1. silver sulfide bromide in #146: r2SCAN meta-GGA magnetic moment 0.00 μB per atom
2. magnesium cyanamide in #166: r2SCAN meta-GGA magnetic moment 0.00 μB per atom
3. lithium sodium tetraborate in #43: r2SCAN meta-GGA magnetic moment 0.00 μB per atom
4. GaPt in #221: r2SCAN meta-GGA magnetic moment 0.00 μB per atom
5. BiHf$_2$ in #139: r2SCAN+rVV10 magnetic moment 0.13 μB per atom
6. Pd$_4$HgNd$_8$Ba$_3$O$_{20}$ in #87: r2SCAN meta-GGA (remark: 4f moments left out) magnetic moment 0.00 μB per atom
7. AlNi$_5$ in #10: r2SCAN meta-GGA (remark: the magnetic order is undecided) magnetic moment 0.00 μB per atom
8. Zn$_{25}$NaS$_{25}$Cl in #146: r2SCAN meta-GGA magnetic moment 0.00 μB per atom
9. Pt$_3$Sb in #221: r2SCAN meta-GGA magnetic moment 0.00 μB per atom
10. Zr$_4$YSi$_3$ in #63: r2SCAN meta-GGA magnetic moment 0.00 μB per atom
11. W$_2$Tb$_2$C$_3$ in #12: r2SCAN meta-GGA (remark: 4f moments left out) magnetic moment 0.00 μB per atom
12. Sn$_2$K$_2$S$_5$ in #15: r2SCAN+rVV10 magnetic moment 0.00 μB per atom
13. sodium orthothiosilicate in #114: r2SCAN meta-GGA magnetic moment 0.00 μB per atom
14. ZnOsLa$_2$ in #225: r2SCAN+rVV10 magnetic moment 0.00 μB per atom
15. low cristobalite (silica): r2SCAN+rVV10 magnetic moment 0.00 μB per atom
16. fcc niobium dihydride: r2SCAN+rVV10 magnetic moment 0.00 μB per atom
17. AlRu$_2$Y$_2$ in #139: r2SCAN meta-GGA magnetic moment 0.00 μB per atom
18. Co$_{11}$Tm$_3$B$_4$ in #191: r2SCAN meta-GGA (remark: 4f moments left out; the magnetic order is undecided) magnetic moment 0.58 μB per atom [experimental value: Co11Tm3B4 (phase not stated): saturation moment per atom 0.479 μB (4.2 K, at 4 T)]
19. AlMoB$_4$ in #164: r2SCAN meta-GGA magnetic moment 0.00 μB per atom
20. Li2PdF4 in P21/c: r2SCAN+rVV10 magnetic moment 0.00 μB per atom
21. CuGeP$_2$ in #122: r2SCAN meta-GGA magnetic moment 0.00 μB per atom
22. InRh$_2$Ge in #59: DFT (PBEsol) magnetic moment 0.00 μB per atom
23. PbRh$_3$Ge$_2$ in #14: r2SCAN meta-GGA magnetic moment 0.00 μB per atom
24. ordered Hf$_{0.5}$Zr$_{0.5}$O$_2$ in #2: r2SCAN meta-GGA magnetic moment 0.00 μB per atom
25. Si$_3$O$_5$Br$_2$ in #82: r2SCAN meta-GGA magnetic moment 0.00 μB per atom
26. InRh$_2$La in #225: DFT (PBE) magnetic moment 0.00 μB per atom
27. Cu$_2$Zr$_3$As$_2$Te$_2$ in #164: DFT (PBEsol) magnetic moment 0.00 μB per atom
28. Dion–Jacobson phase Nb$_3$Sr$_2$CsO$_{10}$: r2SCAN meta-GGA magnetic moment 0.00 μB per atom
29. HfCu$_4$S$_4$ in #111: HSE06+D3 magnetic moment 0.00 μB per atom
30. CaBaLi$_2$H$_6$ in #123: DFT (PBEsol) magnetic moment 0.00 μB per atom
31. VTiN$_2$ in #166: r2SCAN meta-GGA magnetic moment 0.00 μB per atom
32. Pd$_2$YSr in #123: r2SCAN meta-GGA magnetic moment 0.00 μB per atom